Calculated properties

Ni12Fe3Mn (space group P4/mmm) (at the lattice parameters of MnPd3Ni12) was studied in r²SCAN, where its mean nearest-neighbour distance equals 2.522 Å and its mean distance d_avg of the 12 nearest atoms from the Fe site equals 2.533 Å.
Within r²SCAN, Sn6AgNi2 (space group C2/m) ((001) plane strained biaxially by +1.5%, remaining dimensions unchanged) is found to have a mean nearest-neighbour distance of 2.675 Å, a minimum distance from Ni to its nearest neighbors of 2.616 Å and a maximum first-shell Ni–neighbour separation r_max of 2.860 Å.
tin diselenide (space group R-3m) (at the lattice parameters of ZrSe2) was studied in HSE06+D3, where its mean nearest-neighbour distance equals 2.688 Å and its mean distance d_avg of the 6 nearest atoms from the Sn site equals 2.688 Å.
FeWV6 (space group Amm2) ((001) plane strained biaxially by +1%, remaining dimensions unchanged) was studied in r²SCAN, where its mean nearest-neighbour distance equals 2.547 Å, its minimum distance from V to its nearest neighbors equals 2.535 Å and its maximum first-shell V–neighbour separation r_max equals 3.058 Å.
Within HSE, SrS3 (space group Aea2) (+2.4% biaxial strain in the (001) plane, other dimensions held) is found to have a mean nearest-neighbour distance of 2.309 Å, a minimum distance from Sr to its nearest neighbors of 3.055 Å and a maximum first-shell Sr–neighbour separation r_max of 3.588 Å.
Pd3Cd (space group Pm-3m) (on the lattice of Pd3In) was studied in r²SCAN, where its mean nearest-neighbour distance equals 2.832 Å and its mean distance d_avg of the 12 nearest atoms from the Cd site equals 2.832 Å.
Within r²SCAN, LaCa2AsO6 (space group P21/c) (at the lattice parameters of Ca2LaSbO6) is found to have a mean nearest-neighbour distance of 2.044 Å and a mean distance d_avg of the 6 nearest atoms from the As site of 1.890 Å.
SnNiCo2 (space group P4/mmm) (at the lattice parameters of Co2NiGa) was studied in r²SCAN, where its mean nearest-neighbour distance equals 2.437 Å and its mean distance d_avg of the 12 nearest atoms from the Sn site equals 2.530 Å.